Computed values

N₂H₄* dissociation to NH₂NH* + H* on NH/Ru(10-15) with 8.9 NH species/nm², periodic surface cell of 1.35 square nanometres by optB88-vdW//rev-vdW-DF2 (remark: the same calculation in rev-vdW-DF2 missed its lab check on clean surfaces' barriers; any barrier to entering the layer is left out) → ETS relative to the gas-phase reactant -0.22 eV
reaction Rh(CH2CHCHCH2)(Cp)* → Rh(CH2CHCHCH2)* + (Cp)* on Rh(111) precovered with 12.7 H per nm², periodic surface cell of 1.57 square nanometres by optB88-vdW//rev-vdW-DF2 (remark: the same calculation in rev-vdW-DF2 missed its lab check on clean surfaces' barriers) → ETS relative to the gas-phase reactant -1.95 eV, coverage-induced shift of the transition-state energy from its clean-surface value, both relative to the gas phase 0.87 eV
elementary step SiH₂I₂* → SiH₂I* + I* over Ni/Si-terminated NiSi(111) with 7.8 Ni adatoms per nm², periodic surface cell of 1.16 square nanometres by r2SCAN+rVV10//rev-vdW-DF2 (remark: the same calculation in rev-vdW-DF2 missed its lab check on clean surfaces' barriers; the path may rise further; only an estimate, as no saddle converged; further bonds break past the saddle) → ETS relative to the gas-phase reactant -4.17 eV
reaction Mo(CH2CHCH2)Cp(CO)2* → Mo(CH2CHCH2)(CO)2* + (Cp)* on Mo(321) precovered with 10.8 H per nm², periodic surface cell of 1.67 square nanometres by r2SCAN+rVV10//rev-vdW-DF2 (remark: the same calculation in rev-vdW-DF2 missed its lab check on clean surfaces' barriers; the barrier may be too high, as the path starts above the reactants' lowest state) → ETS relative to the gas-phase reactant -3.08 eV